RhAl (Pm-3m), Ni migration by the vacancy mechanism, on Rh's site, paired with a vacancy of Rh / r²SCAN / Bader charge of Ni (in the lowest state): -1.65 e / magnetic moment of Ni (in the lowest state): 0 μB / relaxation volume (in the lowest state): -6.6 Å³ / shortest Ni-Al distance (in the lowest state): 2.52 Å / shortest Ni-Rh distance (in the lowest state): 2.91 Å
Sb solute atom at the Σ9 (221) symmetric tilt grain boundary about the [1-10] axis in body-centred cubic Mo, one impurity atom per 0.89 nm² / r²SCAN (remark: only its sign was checked against measurements) / Rice-Wang change in the work of separation per solute atom (negative if embrittling) (solute left where the cleavage finds it): -1.59 eV / change in the work of separation per area (solute left where the cleavage finds it): -0.29 J/m²
Nb2N (P-31m), cadmium at the niobium position, chemical potentials bounded by the elemental phases or spontaneous vacancy formation, competing compounds not considered / optB86b-vdW on r²SCAN geometries (remark: not checked against measurements) / solution energy (Nb-rich, Cd from bulk Cd): 3.13 eV / solution energy (N-rich, Cd from bulk Cd): 1.55 eV
4H-SiC (P63mc), B on Si's site next to Sc on Si's site, 4H polytype, charge -1, spin 1/2, on the hexagonal site of Si and the quasi-cubic site of Si, about Cs symmetry, nucleus: Sc with 5 C at 2.09 to 2.81 Å, part of the defect, 2.15 Å from the atom with the most spin / HSE (remark: transition-metal guests' couplings missed their lab check) / isotropic ⁴⁵Sc hyperfine coupling a: 103 MHz / axial ⁴⁵Sc hyperfine coupling b (A∥ = a + 2b): 31.7 MHz